Calculated properties

## Pb2Zn5S5Te2 [R3m]
hybrid DFT (HSE06) results
ΔEf: -0.61 eV atom⁻¹

## Cd3BiBr2Cl [Pm]
DFT (PBEsol) results
average volume per atom: 37.8 Å^3/atom

## Sc3C2 [#164], pressure: 5 GPa
DFT (PBEsol) results
remark: without LO-TO splitting
ω_max(Γ): 600 cm^-1

## Si2CGe [#31], [010] axis strained uniaxially by -1.2%
DFT (LDA) results
average volume per atom: 14.2 Å^3/atom